DFT results

Calculations on a Zn atom (bonded to 3 O and 1 H; to 4 O without the defect; 1.86 Å from the defect) at an O vacancy holding one H (charge +1; as H on metal; the missing O was bonded to 1 Ga and 3 Zn; nearest metals Ga at 1.8 Å, Zn at 2.1 Å, Zn at 2.3 Å, Zn at 2.8 Å and Zn at 2.9 Å) in amorphous InGaZnO4 cooled from the melt at 270 K/ps with DFT-r2SCAN (remark: not checked against measurements; a learned potential made the glass; without the cell's charged background, about 0.2 eV higher per unit of positive charge; with the core hole its sign may differ) yield an initial-state chemical shift of the Zn 1s binding energy from its mean in the defect-free film of 0.02 eV and an initial-state ΔBE(Zn 1s) vs. the same atom without the defect of 0.74 eV.